First-principles data

Task: estimate the DFT (LDA) result for orthorhombic Rb2K3NaO2Te in #25.
Answer: electron effective mass 0.35 electron masses

Task: estimate the LMBJ result for rhombohedral Mg2ScTaO6 in #146.
Answer: electron effective mass 1.84 electron masses

Q: What does DFT-r2SCAN give for tetragonal MgCd2HgSe4 in #121?
A: The electron effective mass is 0.11 electron masses.

Task: estimate the DFT-HSE06 result for rhombohedral Pb4HgSTe4 in #160.
Answer: electron effective mass 0.50 electron masses

Q: What does PBEsol+U give for tetragonal Ti2N2O in #139 (remark: doubtful)?
A: The electron effective mass is 0.38 electron masses.

Q: What does DFT-PBEsol give for trigonal Cd5HgZn2S8 in #156?
A: The electron effective mass is 0.11 electron masses.

Task: estimate the optPBE-vdW result for monoclinic Mg2ZrO4 in #12.
Answer: electron effective mass 0.86 electron masses

Task: estimate the WC result for cubic Ca2RuH6 in #225.
Answer: electron effective mass 0.67 electron masses

Task: estimate the DFT-HSE06 result for tetragonal KBiSn2O6 in #99.
Answer: electron effective mass 0.28 electron masses

Task: estimate the DFT (LDA) result for orthorhombic BaGa2S2Se2 in #66.
Answer: electron effective mass 0.43 electron masses

Q: What does TASK give for cubic NbFeP in #216?
A: The electron effective mass is 0.28 electron masses.

Task: estimate the DFT (LDA) result for rhombohedral BSeF in #160.
Answer: electron effective mass 0.38 electron masses

Q: What does DFT (LDA) give for trigonal BaLuO6Br in #149?
A: The electron effective mass is 0.60 electron masses.

Task: estimate the rVV10 result for trigonal Na2ThBr6 in #162 (remark: doubtful).
Answer: electron effective mass 8.98 electron masses

Task: estimate the DFT-r2SCAN result for hexagonal AgSrCO3F in #187.
Answer: electron effective mass 0.75 electron masses

Task: estimate the DFT-PBEsol result for orthorhombic GaAl4N5 in #44 (remark: doubtful).
Answer: electron effective mass 0.37 electron masses

Task: estimate the DFT (LDA) result for Li2MgSiSe4 in I-4 (remark: doubtful).
Answer: electron effective mass 0.62 electron masses

Q: What does DFT-PBEsol give for orthorhombic BaScAgTe3 in #63 (remark: doubtful: the gap is so narrow that the bands may be inverted)?
A: The electron effective mass is 0.65 electron masses.

Task: estimate the DFT-PBEsol result for tetragonal K2CdSiSe4 in #82.
Answer: electron effective mass 0.26 electron masses

Task: estimate the r2SCAN+D3(BJ) result for rhombohedral TaS2H in #160.
Answer: electron effective mass 0.66 electron masses

Task: estimate the DFT (LDA) result for orthorhombic CaSO2 in #41.
Answer: electron effective mass 2.90 electron masses

Task: estimate the DFT-r2SCAN result for Na2CdSnSeS3 in P1.
Answer: electron effective mass 0.31 electron masses

Q: What does DFT-PBEsol give for monoclinic SrBa2Br5Cl in #8?
A: The electron effective mass is 0.33 electron masses.

Task: estimate the r2SCAN+rVV10 result for monoclinic W2Te3Se in #8.
Answer: electron effective mass 0.49 electron masses